Computed values

| crystal | space group | system | theory | remark | result |
|---|---|---|---|---|---|
| Ca₂Al₂Se₅ | P-3m1 | +0.5% biaxial strain in the (0001) plane | HSE06+D3 | - | strain perpendicular to the (0001) plane -0.389 % |
| LuSi2NbO8 | I-4 | on the lattice of ScSi2NbO8 | HSE06 | - | computed lowest direct bandgap 4.451 eV |
| Sb3S2 | R-3m | - | PBEsol | without LO-TO splitting | highest-frequency Γ mode without LO–TO splitting 220 1/cm |
| RbCrS₂ | R3m | - | HSE12 | - | computed E_g 2.82 eV |
| Cd3Be2SSe4 | R3m | - | r²SCAN | without LO-TO splitting | highest-frequency Γ mode without LO–TO splitting 550 1/cm |
| KHCl₂ | R-3m | - | WC | - | V/N 30.7 Å³/atom |
| MgZnGeSe3S | P1 | - | r²SCAN | - | computed E_g 2.11 eV |
| Mo₂W₂Se₇S | Cm | -1.5% uniaxial strain along [001] | PET-MAD-S 1.6+D3(BJ) (machine-learned potential) | - | lowest ω_opt(Γ) (< 0 if imaginary) 20.87 1/cm |